Calculated properties

formula	system	method	remark	result
oxygen vacancy in amorphous mixed Sn–Zn oxide, metal ratio Sn:Zn = 1:1	Fermi level at the conduction band minimum, against ½O2	DFT-HSE06	a learned potential made the glass; not checked against measurements; some of its traps are shallow in r2SCAN, and may ionise in a larger cell	standard deviation of the defect formation energy across sites (q = 0) 0.50 eV
an O vacancy holding one H in amorphous In-Sn oxide (In:Sn = 5:1)	Fermi level at the conduction band minimum, against ½O2 and ½H2	DD-PBE0	a learned potential made the glass; not checked against measurements; some of its traps are shallow in r2SCAN, and may ionise in a larger cell; at some sites another trap is over 1 eV lower	standard deviation of the defect formation energy across sites (q = -1) 0.77 eV
F on O's site in amorphous Ga-Zn oxide (Ga:Zn = 2:1)	Fermi level at the conduction band minimum, against ½F2 and ½O2	DFT-r2SCAN	a learned potential made the glass; not checked against measurements	standard deviation of the defect formation energy across sites (q = +1) 0.42 eV; standard deviation of the defect formation energy across sites (q = -1) 0.48 eV
hydrogen interstitial (H_i) in a-In-Ga-Zn-O with In:Ga:Zn = 5:1:6	Fermi level at the conduction band minimum, against ½H2	HSE06 (relaxed in HSE06)	a learned potential made the glass; not checked against measurements	standard deviation of the defect formation energy across sites (q = +1) 0.20 eV